Computed values

* perovskite CaZrO3, (001) film at -1% biaxial strain, space group P21/m, pseudocubic axes a ≤ b: PBEsol (remark: the same calculation in r2SCAN+rVV10 missed its lab check; r2SCAN+rVV10 missed a lab check of how strain shifts anatase's soft mode) soft-mode wavenumber along a 189 cm-1, soft-mode frequency along the b axis 84 cm-1, soft phonon frequency for polarization along c 117 cm-1, soft-mode share of the a-axis lattice permittivity 0.15, proportion of the ionic dielectric response along b arising from the soft phonon 0.44, soft-mode fraction of the ionic dielectric tensor component ε_ion,cc 0.19
* rutile TiO2 with 1 Be for Ti and 2 Ta for Ti in 8 formula units, lowest arrangement found, stress-free, space group Cm, the ideal rutile cell's axes a ≤ b: PBEsol (remark: the same calculation in r2SCAN+rVV10 missed its lab check; the rutile cell is partly reconstructed; the cell is polar, so this may be a frozen ferroelectric's response; undoped rutile TiO2 comes out much too soft) soft-mode wavenumber along a 129 cm-1, soft-mode frequency along the b axis 93 cm-1, soft phonon frequency for polarization along c 132 cm-1, soft-mode share of the a-axis lattice permittivity 0.15, proportion of the ionic dielectric response along b arising from the soft phonon 0.24, soft-mode fraction of the ionic dielectric tensor component ε_ion,cc 0.11
* Ruddlesden-Popper-type Ca₃Hf₂O₇, unstressed polar Cmc2₁ phase, ideal Ruddlesden-Popper axes with a ≤ b: PBEsol (remark: the same calculation in r2SCAN+rVV10 missed its lab check) soft-mode wavenumber along a 169 cm-1, soft-mode frequency along the b axis 169 cm-1, soft phonon frequency for polarization along c 129 cm-1, soft-mode share of the a-axis lattice permittivity 0.12, proportion of the ionic dielectric response along b arising from the soft phonon 0.12, soft-mode fraction of the ionic dielectric tensor component ε_ion,cc 0.10
* SrTiO₃ perovskite, (110) film at -2% biaxial strain, space group Imm2, pseudocubic axes a ≤ b: r²SCAN+rVV10 (remark: this method missed its lab check; functionals disagree on whether it's polar; the cell is polar, so this may be a frozen ferroelectric's response; r2SCAN+rVV10 missed a lab check of how strain shifts anatase's soft mode; omits the quantum motion that keeps real SrTiO3 non-polar) soft-mode wavenumber along a 48 cm-1, soft-mode frequency along the b axis 48 cm-1, soft phonon frequency for polarization along c 148 cm-1, soft-mode share of the a-axis lattice permittivity 0.72, proportion of the ionic dielectric response along b arising from the soft phonon 0.71, soft-mode fraction of the ionic dielectric tensor component ε_ion,cc 0.84
* anatase (TiO₂)_8 containing 1 substitutional C at Ti positions, stress-free, space group P1, the ideal anatase cell's axes a ≤ b: r²SCAN+rVV10 (remark: this method missed its lab check; the cell is polar, so this may be a frozen ferroelectric's response) soft-mode wavenumber along a 242 cm-1, soft-mode frequency along the b axis 136 cm-1, soft phonon frequency for polarization along c 284 cm-1, soft-mode share of the a-axis lattice permittivity 0.11, proportion of the ionic dielectric response along b arising from the soft phonon 0.14, soft-mode fraction of the ionic dielectric tensor component ε_ion,cc 0.23
* anatase (TiO₂)_8 containing 1 substitutional Zr at Ti positions, P4̄2m, cell relaxed at zero pressure, axes as in ideal anatase with a ≤ b: r²SCAN+rVV10 (remark: this method missed its lab check) soft-mode wavenumber along a 99 cm-1, soft-mode frequency along the b axis 99 cm-1, soft phonon frequency for polarization along c 306 cm-1, soft-mode share of the a-axis lattice permittivity 0.32, proportion of the ionic dielectric response along b arising from the soft phonon 0.32, soft-mode fraction of the ionic dielectric tensor component ε_ion,cc 0.44
* hafnium-alloyed rutile TiO₂ containing 1 Hf in place of Ti per 8 formula units, (001) film, -2% biaxial strain, space group C2/m, ideal rutile axes with a ≤ b: LDA (remark: the same calculation in r2SCAN+rVV10 missed its lab check; r2SCAN+rVV10 missed a lab check of how strain shifts anatase's soft mode; undoped rutile TiO2 comes out much too soft) soft-mode wavenumber along a 46 cm-1, soft-mode frequency along the b axis 46 cm-1, soft phonon frequency for polarization along c 76 cm-1, soft-mode share of the a-axis lattice permittivity 0.44, proportion of the ionic dielectric response along b arising from the soft phonon 0.44, soft-mode fraction of the ionic dielectric tensor component ε_ion,cc 0.45
* Ga-substituted anatase TiO₂ with 4 Ga on the Ti sublattice and 2 vacancies on the O sublattice per 8 f.u., most favorable arrangement found, P1 symmetry, no external stress, a ≤ b in the ideal anatase frame: LDA (remark: the same calculation in r2SCAN+rVV10 missed its lab check; the anatase cell is probably only metastable; the anatase cell is partly reconstructed) soft-mode wavenumber along a 261 cm-1, soft-mode frequency along the b axis 295 cm-1, soft phonon frequency for polarization along c 235 cm-1, soft-mode share of the a-axis lattice permittivity 0.18, proportion of the ionic dielectric response along b arising from the soft phonon 0.10, soft-mode fraction of the ionic dielectric tensor component ε_ion,cc 0.14
* SrZrO₃ (perovskite, 8 f.u. cell, 2 Ba in place of Sr), single SQS, zero stress, space group P21/m, pseudocubic axes a ≤ b ≤ c: PBEsol (remark: the same calculation in r2SCAN+rVV10 missed its lab check) soft-mode wavenumber along a 113 cm-1, soft-mode frequency along the b axis 123 cm-1, soft phonon frequency for polarization along c 123 cm-1, soft-mode share of the a-axis lattice permittivity 0.23, proportion of the ionic dielectric response along b arising from the soft phonon 0.21, soft-mode fraction of the ionic dielectric tensor component ε_ion,cc 0.10
* rutile-structured TiO₂ with Ti-site co-substitution of 1 Ba and 2 Ta per 8-f.u. supercell, lowest-energy config. found, stress = 0, SG Cm, ideal rutile axes, a ≤ b: r²SCAN+rVV10 (remark: this method missed its lab check; the rutile cell is probably only metastable; the rutile cell is partly reconstructed; undoped rutile TiO2 comes out much too soft) soft-mode wavenumber along a 264 cm-1, soft-mode frequency along the b axis 264 cm-1, soft phonon frequency for polarization along c 91 cm-1, soft-mode share of the a-axis lattice permittivity 0.14, proportion of the ionic dielectric response along b arising from the soft phonon 0.14, soft-mode fraction of the ionic dielectric tensor component ε_ion,cc 0.15
* TiO₂ in its rutile form, (100) film at -3% biaxial strain, space group Pnnm, the ideal rutile cell's axes: LDA (remark: the same calculation in r2SCAN+rVV10 missed its lab check; r2SCAN+rVV10 missed a lab check of how strain shifts anatase's soft mode; undoped rutile TiO2 comes out much too soft) soft-mode wavenumber along a 139 cm-1, soft-mode frequency along the b axis 173 cm-1, soft phonon frequency for polarization along c 188 cm-1, soft-mode share of the a-axis lattice permittivity 0.96, proportion of the ionic dielectric response along b arising from the soft phonon 0.94, soft-mode fraction of the ionic dielectric tensor component ε_ion,cc 1
* perovskite SrHfO₃ with 2 substitutional Y_Hf and 1 V_O in 8 formula units, most stable configuration found, stress-free, Pm symmetry, pseudocubic setting (a ≤ b ≤ c): PBEsol (remark: the same calculation in r2SCAN+rVV10 missed its lab check) soft-mode wavenumber along a 64 cm-1, soft-mode frequency along the b axis 218 cm-1, soft phonon frequency for polarization along c 131 cm-1, soft-mode share of the a-axis lattice permittivity 0.20, proportion of the ionic dielectric response along b arising from the soft phonon 0.13, soft-mode fraction of the ionic dielectric tensor component ε_ion,cc 0.11